DFT results

We ran r2SCAN+rVV10 on tetragonal K₃TlTiO₂F₄ (I4mm, no. 107) and found that its E_f is -2.86 eV per atom.

Experiment gives Zr (P63/mmc) a cohesive energy of 6.32 eV per atom (0 K). Experiment gives Zr (hcp, P63/mmc) a density of 6.53 g/cm³ (293 K). We ran DFT-r2SCAN on rhombohedral Zr (R-3m, no. 166) and found that its crystallographic density D_x is 6.43 g/cc, its signed distance to the hull of all other phases (positive above) is 43 meV/atom, its E_coh is 5.65 eV per atom and its N(E_F) is 1.02 per eV per atom.

We ran DFT-r2SCAN on HgZn4Te5 (I-4) and found that its K_0 is 48 GPa.

We ran DFT-r2SCAN on AcTh2Ru3 (Pmmn) and found that its K_0 is 87 GPa.